Calculated properties

We ran r2SCAN on tetragonal Ru4Rh5 (space group I4/mmm, #139) and found that its reflectivity for light of wavelength 450 nm is 77 %, its reflectivity for light of wavelength 550 nm is 81 %, its reflectivity for light of wavelength 633 nm is 80 % and its reflectivity for light of wavelength 650 nm is 80 %.